Simulation summary

We ran scalar-relativistic Hartree-Fock on an isolated pair of neutral Fe and Nb atoms (lowest electronic state found, relative to the separate atoms) (remark: not checked against measurements) and found that its two-body interaction energy at 0.6 Å separation is 970.3 eV, its two-body interaction energy at 0.7 Å separation is 531.7 eV, its two-body interaction energy at 0.8 Å separation is 294.2 eV, its two-body interaction energy at 0.9 Å separation is 169.4 eV, its two-body interaction energy at 1 Å separation is 101.3 eV and its two-body interaction energy at 1.1 Å separation is 62.42 eV. When an isolated system of one neutral platinum atom and one neutral bismuth atom (lowest-energy state found, with respect to the isolated atoms) is calculated with scalar-relativistic ωB97M-V (remark: not checked against measurements), the two-body interaction energy at 1 Å separation is 398.7 eV and the two-body interaction energy at 1.1 Å separation is 255.6 eV. When an isolated pair of neutral Se and Sn atoms (lowest electronic state found, relative to the separate atoms) is calculated with scalar-relativistic Hartree-Fock (remark: not checked against measurements), the two-body interaction energy at 0.3 Å separation is 10188.1 eV, the two-body interaction energy at 0.35 Å separation is 6901.6 eV, the two-body interaction energy at 0.4 Å separation is 4889.7 eV, the two-body interaction energy at 0.45 Å separation is 3440.9 eV, the two-body interaction energy at 0.5 Å separation is 2476.9 eV and the two-body interaction energy at 0.6 Å separation is 1396.5 eV. We ran scalar-relativistic r2SCAN on an isolated pair of neutral Ne and Cs atoms (lowest electronic state found, relative to the separate atoms) (remark: not checked against measurements) and found that its two-body interaction energy at 3.25 Å separation is 0.033 eV. When an isolated pair of neutral Y and Mo atoms (lowest electronic state found, relative to the separate atoms) is calculated with scalar-relativistic LDA (remark: not checked against measurements), the two-body interaction energy at 0.3 Å separation is 9959.7 eV, the two-body interaction energy at 0.35 Å separation is 6701.1 eV, the two-body interaction energy at 0.4 Å separation is 4759.0 eV, the two-body interaction energy at 0.45 Å separation is 3378.1 eV, the two-body interaction energy at 0.5 Å separation is 2411.9 eV and the two-body interaction energy at 0.6 Å separation is 1332.8 eV. We ran scalar-relativistic ωB97M-V on an isolated system of one neutral neon atom and one neutral cobalt atom (lowest-energy state found, with respect to the isolated atoms) (remark: not checked against measurements) and found that its two-body interaction energy at 1 Å separation is 43.02 eV, its two-body interaction energy at 1.1 Å separation is 26.64 eV, its two-body interaction energy at 1.2 Å separation is 16.44 eV, its two-body interaction energy at 1.3 Å separation is 10.18 eV, its two-body interaction energy at 1.4 Å separation is 6.469 eV and its two-body interaction energy at 1.5 Å separation is 4.261 eV. When an isolated system of one neutral zinc atom and one neutral gold atom (lowest-energy state found, with respect to the isolated atoms) is calculated with scalar-relativistic ωB97M-V (remark: not checked against measurements), the two-body interaction energy at 1.4 Å separation is 30.64 eV, the two-body interaction energy at 1.5 Å separation is 19.10 eV, the two-body interaction energy at 1.6 Å separation is 11.65 eV, the two-body interaction energy at 1.8 Å separation is 3.747 eV, the two-body interaction energy at 2 Å separation is 0.570 eV and the two-body interaction energy at 2.2 Å separation is -0.572 eV. We ran scalar-relativistic Hartree-Fock on an isolated system of one neutral palladium atom and one neutral indium atom (lowest-energy state found, with respect to the isolated atoms) (remark: not checked against measurements) and found that its two-body interaction energy at 0.8 Å separation is 625.8 eV, its two-body interaction energy at 0.9 Å separation is 391.9 eV, its two-body interaction energy at 1 Å separation is 253.6 eV, its two-body interaction energy at 1.1 Å separation is 165.6 eV, its two-body interaction energy at 1.2 Å separation is 109.4 eV and its two-body interaction energy at 1.3 Å separation is 72.68 eV. When an isolated pair of neutral He and Ba atoms (lowest electronic state found, relative to the separate atoms) is calculated with scalar-relativistic CCSD(T) (remark: not checked against measurements), the two-body interaction energy at 3.75 Å separation is 0.067 eV and the two-body interaction energy at 4 Å separation is 0.043 eV. When an isolated system of one neutral phosphorus atom and one neutral molybdenum atom (lowest-energy state found, with respect to the isolated atoms) is calculated with scalar-relativistic r2SCAN (remark: not checked against measurements), the two-body interaction energy at 1.8 Å separation is -1.279 eV and the two-body interaction energy at 2 Å separation is -2.899 eV. We ran scalar-relativistic CCSD(T) on an isolated system of one neutral phosphorus atom and one neutral arsenic atom (lowest-energy state found, with respect to the isolated atoms) (remark: not checked against measurements) and found that its two-body interaction energy at 0.2 Å separation is 9358.7 eV, its two-body interaction energy at 0.25 Å separation is 5831.3 eV, its two-body interaction energy at 0.3 Å separation is 3776.0 eV, its two-body interaction energy at 0.35 Å separation is 2553.8 eV, its two-body interaction energy at 0.4 Å separation is 1803.0 eV and its two-body interaction energy at 0.45 Å separation is 1322.7 eV. We ran scalar-relativistic r2SCAN on an isolated system of one neutral boron atom and one neutral palladium atom (lowest-energy state found, with respect to the isolated atoms) (remark: not checked against measurements) and found that its two-body interaction energy at 1.5 Å separation is -3.092 eV. We ran scalar-relativistic ωB97M-V on an isolated system of one neutral helium atom and one neutral manganese atom (lowest-energy state found, with respect to the isolated atoms) (remark: not checked against measurements) and found that its two-body interaction energy at 3.25 Å separation is 0.032 eV. When an isolated system of one neutral silicon atom and one neutral lanthanum atom (lowest-energy state found, with respect to the isolated atoms) is calculated with scalar-relativistic CCSD(T) (remark: not checked against measurements), the two-body interaction energy at 1.2 Å separation is 72.09 eV, the two-body interaction energy at 1.3 Å separation is 48.54 eV, the two-body interaction energy at 1.4 Å separation is 32.01 eV, the two-body interaction energy at 2 Å separation is -0.070 eV and the two-body interaction energy at 2.2 Å separation is -1.857 eV. When an isolated system of one neutral niobium atom and one neutral antimony atom (lowest-energy state found, with respect to the isolated atoms) is calculated with scalar-relativistic LDA (remark: not checked against measurements), the two-body interaction energy at 1.4 Å separation is 46.97 eV, the two-body interaction energy at 1.5 Å separation is 30.44 eV, the two-body interaction energy at 1.6 Å separation is 18.96 eV, the two-body interaction energy at 1.8 Å separation is 6.022 eV, the two-body interaction energy at 2 Å separation is -0.515 eV and the two-body interaction energy at 2.2 Å separation is -3.190 eV. When an isolated pair of neutral Pt and Pb atoms (lowest electronic state found, relative to the separate atoms) is calculated with scalar-relativistic PBE0 (remark: not checked against measurements), the two-body interaction energy at 1 Å separation is 386.6 eV and the two-body interaction energy at 1.1 Å separation is 247.6 eV. We ran scalar-relativistic MP2 on an isolated system of one neutral iron atom and one neutral hafnium atom (lowest-energy state found, with respect to the isolated atoms) (remark: not checked against measurements) and found that its two-body interaction energy at 0.3 Å separation is 10262.1 eV, its two-body interaction energy at 0.35 Å separation is 6806.9 eV, its two-body interaction energy at 0.4 Å separation is 4595.2 eV, its two-body interaction energy at 0.8 Å separation is 361.2 eV and its two-body interaction energy at 0.9 Å separation is 201.7 eV. We ran scalar-relativistic CCSD(T) on an isolated system of one neutral nitrogen atom and one neutral rubidium atom (lowest-energy state found, with respect to the isolated atoms) (remark: not checked against measurements) and found that its two-body interaction energy at 1.6 Å separation is 3.054 eV, its two-body interaction energy at 1.8 Å separation is 1.596 eV, its two-body interaction energy at 2 Å separation is 0.192 eV and its two-body interaction energy at 2.2 Å separation is -0.530 eV. We ran scalar-relativistic r2SCAN on an isolated pair of neutral Be and Mn atoms (lowest electronic state found, relative to the separate atoms) (remark: not checked against measurements) and found that its two-body interaction energy at 0.8 Å separation is 47.65 eV, its two-body interaction energy at 0.9 Å separation is 28.33 eV, its two-body interaction energy at 1 Å separation is 17.40 eV, its two-body interaction energy at 1.1 Å separation is 11.11 eV, its two-body interaction energy at 1.2 Å separation is 7.329 eV and its two-body interaction energy at 1.3 Å separation is 4.909 eV. When an isolated system of one neutral silver atom and one neutral cadmium atom (lowest-energy state found, with respect to the isolated atoms) is calculated with scalar-relativistic Hartree-Fock (remark: not checked against measurements), the two-body interaction energy at 0.35 Å separation is 8740.9 eV, the two-body interaction energy at 0.4 Å separation is 6020.9 eV, the two-body interaction energy at 0.45 Å separation is 4343.5 eV, the two-body interaction energy at 0.5 Å separation is 3229.7 eV, the two-body interaction energy at 0.6 Å separation is 1848.4 eV and the two-body interaction energy at 0.7 Å separation is 1057.2 eV. We ran scalar-relativistic LDA on an isolated pair of neutral Cd and In atoms (lowest electronic state found, relative to the separate atoms) (remark: not checked against measurements) and found that its two-body interaction energy at 2.4 Å separation is -0.153 eV, its two-body interaction energy at 2.6 Å separation is -0.536 eV and its two-body interaction energy at 2.8 Å separation is -0.637 eV. When an isolated system of one neutral hydrogen atom and one neutral chlorine atom (lowest-energy state found, with respect to the isolated atoms) is calculated with scalar-relativistic CCSD(T) (remark: not checked against measurements), the two-body interaction energy at 0.05 Å separation is 3523.3 eV, the two-body interaction energy at 0.07 Å separation is 2260.2 eV, the two-body interaction energy at 0.1 Å separation is 1353.8 eV, the two-body interaction energy at 0.125 Å separation is 954.9 eV, the two-body interaction energy at 0.15 Å separation is 706.0 eV and the two-body interaction energy at 0.2 Å separation is 427.5 eV. When an isolated system of one neutral tin atom and one neutral osmium atom (lowest-energy state found, with respect to the isolated atoms) is calculated with scalar-relativistic PBE0 (remark: not checked against measurements; lacks spin-orbit coupling, which matters here), the two-body interaction energy at 1.8 Å separation is 6.585 eV, the two-body interaction energy at 2 Å separation is 0.003 eV and the two-body interaction energy at 2.2 Å separation is -2.460 eV. When an isolated system of one neutral calcium atom and one neutral germanium atom (lowest-energy state found, with respect to the isolated atoms) is calculated with scalar-relativistic MP2 (remark: not checked against measurements), the two-body interaction energy at 0.5 Å separation is 1181.3 eV, the two-body interaction energy at 0.6 Å separation is 640.4 eV, the two-body interaction energy at 0.7 Å separation is 381.0 eV, the two-body interaction energy at 0.8 Å separation is 243.6 eV, the two-body interaction energy at 0.9 Å separation is 161.2 eV and the two-body interaction energy at 1 Å separation is 106.5 eV. We ran scalar-relativistic CCSD(T) on an isolated system of one neutral tellurium atom and one neutral lanthanum atom (lowest-energy state found, with respect to the isolated atoms) (remark: not checked against measurements; less sure, as one determinant describes the pair poorly) and found that its two-body interaction energy at 1.8 Å separation is 17.26 eV. When an isolated pair of neutral Zr and Sb atoms (lowest electronic state found, relative to the separate atoms) is calculated with scalar-relativistic LDA (remark: not checked against measurements), the two-body interaction energy at 0.8 Å separation is 594.3 eV, the two-body interaction energy at 0.9 Å separation is 369.0 eV, the two-body interaction energy at 1 Å separation is 239.1 eV, the two-body interaction energy at 1.1 Å separation is 159.1 eV, the two-body interaction energy at 1.2 Å separation is 107.0 eV and the two-body interaction energy at 1.3 Å separation is 71.51 eV. When an isolated system of one neutral hydrogen atom and one neutral rubidium atom (lowest-energy state found, with respect to the isolated atoms) is calculated with scalar-relativistic PBE0 (remark: not checked against measurements), the two-body interaction energy at 1.2 Å separation is 5.674 eV, the two-body interaction energy at 1.3 Å separation is 3.727 eV, the two-body interaction energy at 1.4 Å separation is 2.259 eV, the two-body interaction energy at 1.5 Å separation is 1.142 eV, the two-body interaction energy at 1.6 Å separation is 0.293 eV and the two-body interaction energy at 1.8 Å separation is -0.818 eV. We ran scalar-relativistic r2SCAN on an isolated system of one neutral sodium atom and one neutral calcium atom (lowest-energy state found, with respect to the isolated atoms) (remark: not checked against measurements) and found that its two-body interaction energy at 0.9 Å separation is 87.48 eV, its two-body interaction energy at 1 Å separation is 62.07 eV, its two-body interaction energy at 1.1 Å separation is 43.77 eV, its two-body interaction energy at 1.2 Å separation is 30.55 eV, its two-body interaction energy at 1.3 Å separation is 21.33 eV and its two-body interaction energy at 1.4 Å separation is 15.03 eV. We ran scalar-relativistic ωB97M-V on an isolated system of one neutral germanium atom and one neutral indium atom (lowest-energy state found, with respect to the isolated atoms) (remark: not checked against measurements; the basis may hold a barely bound electron too tightly) and found that its two-body interaction energy at 0.45 Å separation is 3227.9 eV. When an isolated system of one neutral argon atom and one neutral palladium atom (lowest-energy state found, with respect to the isolated atoms) is calculated with scalar-relativistic LDA (remark: not checked against measurements), the two-body interaction energy at 2 Å separation is -0.007 eV, the two-body interaction energy at 2.2 Å separation is -0.482 eV and the two-body interaction energy at 2.4 Å separation is -0.517 eV. We ran scalar-relativistic CCSD(T) on an isolated system of one neutral magnesium atom and one neutral tellurium atom (lowest-energy state found, with respect to the isolated atoms) (remark: not checked against measurements; the basis may hold a barely bound electron too tightly) and found that its two-body interaction energy at 0.4 Å separation is 2236.4 eV. We ran scalar-relativistic CCSD(T) on an isolated system of one neutral argon atom and one neutral manganese atom (lowest-energy state found, with respect to the isolated atoms) (remark: not checked against measurements) and found that its two-body interaction energy at 3.25 Å separation is 0.115 eV and its two-body interaction energy at 3.5 Å separation is 0.056 eV.